Calculations on InGaAs2(001) [zincblende (100)]/ZnSe(100), fit 2 with r2SCAN+rVV10 with HSE06 band edges (remark: not checked against measurements) yield a ΔEv (film relative to the substrate) of 0.66 eV and a ΔEc (film relative to the substrate) of -1.12 eV.